{"formula": "Cs2Li2PuTe4", "sg": "C2/m", "xc": "r2SCAN+rVV10", "formation energy [eV/atom]": -1.28}
{"formula": "C16H10HgN4O2", "sg": "P-1", "xc": "r2SCAN+rVV10", "energy above hull [meV/atom]": 249, "cohesive energy [eV/atom]": 5.28, "density [g/cm³]": 2.45, "formation energy with spin-orbit coupling [eV/atom]": -0.057}
{"formula": "CaNiPtSi₂", "sg": "I-4m2, #119", "xc": "DFT-r2SCAN", "absorption of a small sphere in water (400 to 700 nm) [μm²/μm³]": 25, "absorption of a small sphere in water (700 to 1350 nm) [μm²/μm³]": 6.0}
{"formula": "C₁₈H₂₀CuN₄O₆", "sg": "P-1, #2", "xc": "r2SCAN+rVV10", "volume [Å³/atom]": 9.3}